Crystal; Case; Method; Work function of the adsorbate-covered surface [eV]
bare Cu(111) surface; intact adsorbed P(NMe2)3, adsorbate coverage of 1.14 per nm²; r2SCAN on r2SCAN+rVV10 geometries; 3.01